First-principles data

Calculations on the H_i–H_i complex in cubic yttrium(III) oxide [#206] (charge -1, spin 1/2, about C3 symmetry, nucleus: Y with 6 O at 2.25 to 2.34 Å, 4.44 Å from the atom with the most spin, mean of 3 alike) with HSE06 (remark: this charge is never the stable one; the isotropic part lacks core polarization) yield an isotropic ⁸⁹Y hyperfine coupling a of -1.70 MHz and an axial ⁸⁹Y hyperfine coupling b (A∥ = a + 2b) of -0.22 MHz.